Calculated properties

Calculations on a neutral S atom on C's site in 4H-SiC(11-20) with an adlayer of H (slab area 1.07 nm² per cell) with HSE06-D3(BJ)//r2SCAN+rVV10 (remark: r2SCAN+rVV10 missed its lab check; the dopant has lost some of that site's bonds) yield a segregation energy, L5 → L1, negative if favored of -1.53 eV and a segregation energy from the fifth atomic layer to the top atomic layer, with that site's H gone to the gas as ½ H2 (negative if favourable) of -2.26 eV.
With DD-r2SCAN, we obtain for Pt on the Zr site in monoclinic zirconium(IV) oxide (#14) (total spin moment of 0 μB in the -2 charge state and 1 μB in the -3 charge state) (remark: one charge is never the lowest (negative U); from an extrapolated curve; such barriers missed their lab check, and real ones can be far lower) a height of the crossing point above the initial-state minimum in the configuration coordinate diagram, electron capture at q = -2 of 0.11 eV and an Eb (Marcus), electron capture, q = -2 of 0.12 eV.
Calculations on an In atom (bonded to 5 O at 2.04 to 2.44 Å and 1 F at 2.30 Å; bonded to the added F; 1.3 Å into the amorphous InGaZnO4 from the interface) at an O vacancy with added F (charge +1; 0.5 Å into the amorphous SiO2 from the interface) in a stack of SiO2 on InGaZnO4 (both amorphous, model 2) with PBEsol ΔSCF on HSE06 geometries (remark: atoms' shifts narrowly missed their lab check; one small model of the interface; includes a wider rearrangement of the stack) yield a change in the same atom's In 3d binding energy on introducing the defect of 0.65 eV, an initial-state term of ΔEB(In 3d) relative to the same atom in the defect-free model of 0.67 eV and a core-hole screening contribution to the In 3d shift with respect to the same atom in the absence of the defect of -0.02 eV.
With optB88-vdW on rev-vdW-DF2 geometries, we obtain for an ordered monolayer of the alkene C14H28 (C-H* + R-CH=CH2 → C-CH2CH2R*, R = dodecyl) on H-terminated diamond(111), with one H on each top C atom (molecules packed at 4.56 per nm², 1 to a cell) (remark: not checked against measurements) an energy change per molecule on reaction of the gas with the uncoated surface (negative if energy is released) of -1.74 eV.
Calculations on cyclo-[CH(SiH3)CHCHCHCH] on Si-terminated Mo5Si3(110) with detailed balance with unit sticking on rev-vdW-DF2 (remark: this method missed its lab check on binding energies; some starts fell apart, so it may be short-lived) yield a log10 k_des (s⁻¹) at 200 °C of 0.7, a log10 k_des (s⁻¹) at 300 °C of 4.0 and a log10 k_des (s⁻¹) at 400 °C of 6.3.
Calculations on AlCl2F adsorbed on Al-terminated D023-ZrAl3(110) with optB88-vdW//rev-vdW-DF2 (remark: the same calculation in rev-vdW-DF2 missed its lab check) yield an adsorption energy E_ads (negative = bound) of -2.30 eV and a formation energy ΔEf with respect to solid aluminum and gaseous HCl, HF and H2 of -5.85 eV.
Calculations on an O atom (bonded to 3 In and 1 Zn; 3.58 Å from the defect) at interstitial H (charge -1; as H on metal; nearest metals Zn at 1.7 Å, In at 1.9 Å, In at 2.7 Å, In at 3.3 Å and Ga at 3.3 Å) in amorphous phase of In-Ga-Zn-O with 5:1:3 cation stoichiometry with r2SCAN meta-GGA (remark: such values missed their lab check; a learned potential made the glass; usually not the lowest form at this charge) yield an electric quadrupole coupling constant C_Q of the O-17 nucleus of 1.70 MHz and an EFG asymmetry parameter η of 0.66.
With HSE06 hybrid DFT, we obtain for N on O's site near the interface of amorphous Al2O3 on amorphous InGaZnO4 (2.6 Å into the amorphous Al2O3 from interface 2, at a site bonded to 2 Al) (remark: one site in one model) a total spin magnetisation in charge state -1 of 0.00 Bohr magnetons, a distance from the N atom to its nearest bonded neighbor, Al, in the -1 charge state of 1.784 Å and a Q(N) from IAO analysis, charge state -1 of -1.16 e.
With HSE06-D3(BJ)//r2SCAN+rVV10, we obtain for the reaction O-AlMe2* + H2O → O-AlMe(OH)* + CH4 (co-reactant's ligand exchange; following O-H* + AlMe3 → O-AlMe2* + CH4; the grafted Al is bonded to one O and one OH of the surface) on amorphous HfO2 with 6.7 OH per nm² (1.19 nm² cell) (remark: r2SCAN+rVV10 missed its lab check on barriers; a higher saddle may lie on the way; one patch of a glass that a learned potential made; other bonds change too; the barrier may be largely the molecule's release from another site) a reverse activation barrier, largest minimum-to-saddle rise of 1.25 eV.
Calculations on an In atom (bonded to 6 O; 3.81 Å from the defect) at two interstitial H from a split H2 (charge 0; as one H on metal and a hydroxyl; the metals nearest to either H are In at 1.8 Å, In at 2.6 Å, In at 2.6 Å, In at 2.6 Å and In at 2.7 Å) in amorphous In-Ga-Zn oxide (In:Ga:Zn = 4:1:1) with HSE06 on r2SCAN geometries (remark: such values missed their lab check, which had only other elements; a learned potential made the glass) yield a ¹¹⁵In NMR quadrupolar coupling parameter C_Q of -119 MHz.
Calculations on gaseous IrHF2 (name: difluorohydridoiridium) with binary-encounter-Bethe (BEB) theory on G0W0 levels//ωB97X-D3(BJ) (remark: not checked against measurements) yield an electron-impact total ionization cross section (TICS) at 70 eV of 8.41 Å², an electron-impact total ionization cross section (TICS) at 100 eV of 8.59 Å², an electron-impact total ionization cross section (TICS) at 200 eV of 7.43 Å², an electron-impact total ionization cross section (TICS) at 500 eV of 4.71 Å² and an electron-impact total ionization cross section (TICS) at 1000 eV of 2.95 Å².
Calculations on interstitial Si near the interface of SiO2 on Si(001) (model 3) (on the a-SiO2 side, 1.0 Å from interface 1, bonds: 3 O at charge +2, 1 H and 3 Si at charge 0) with r2SCAN meta-GGA (remark: one site in one model; includes a wider rearrangement of the stack; the defect moves or rebonds away from this site; the same calculation in HSE06 missed its lab check) yield a defect effective U parameter centered on charge state +1 of -0.78 eV.
Calculations on an added W atom in a-Zr2Al2O7 (in charge state +5, mean value across supercells) with r2SCAN+rVV10 on r2SCAN geometries (remark: not checked against measurements; a learned potential made the glass; a saddle is unconfirmed; a lower path may be missing) yield a barrier to diffuse 10 Å from its lowest-energy site of 8.00 eV.
With RPBE, we obtain for a single Al adatom on bare C54-TiSi2(001) (adsorption only, no surface reaction) (remark: the same calculation in r2SCAN+rVV10 missed its lab check; rests on an intact structure that is metastable against reacting with the surface; the thin slab distorts; the surface is metastable, as it has a lower form) a single-atom adsorption strength relative to the gas-phase atom (higher = more strongly bound) of 2.75 eV.
With r2SCAN on HSE06 geometries, we obtain for Re on the Ga site in InGaZnO4 (indium gallium zinc oxide) (#10) (Ga and Zn ordered in rows, charge +2, spin 1, about Cs symmetry, nucleus: In with 6 O at 2.13 to 2.25 Å, 3.69 Å from the atom with the most spin, mean of 2 alike) (remark: the isotropic part lacks core polarization) a ¹¹⁵In isotropic hyperfine constant of 42.9 MHz and an anisotropic ¹¹⁵In hyperfine interaction constant b (A∥ = a + 2b) of 2.18 MHz.
Calculations on an O atom (bonded to 2 In and 2 Zn; to 2 In and 1 Zn without the defect; 2.61 Å from the defect) at an O vacancy (charge 0; the missing O was bonded to 2 In and 2 Zn; nearest metals Zn at 1.5 Å, In at 1.9 Å, In at 2.3 Å, Zn at 2.3 Å and Zn at 3.5 Å) in amorphous phase of In-Ga-Zn-O with 3:1:1 cation stoichiometry with r2SCAN meta-GGA (remark: such values missed their lab check; a learned potential made the glass; it may ionize in a larger cell) yield an electric quadrupole coupling constant C_Q of the O-17 nucleus of 3.36 MHz and an EFG asymmetry parameter η of 0.71.